{"compound": "TiRhSi₂", "space_group": "Pnma", "method": "r2SCAN", "volume [Å³ per atom]": 14.0}
{"compound": "CrIr₂Pd", "space_group": "R3̄m", "method": "r2SCAN", "volume [Å³ per atom]": 14.1}
{"compound": "Ca₂Cu₂Ga", "space_group": "C2/c", "method": "r2SCAN", "volume [Å³ per atom]": 20.5}
{"compound": "ZnGeO3", "space_group": "Pmma", "method": "r2SCAN", "volume [Å³ per atom]": 11.8}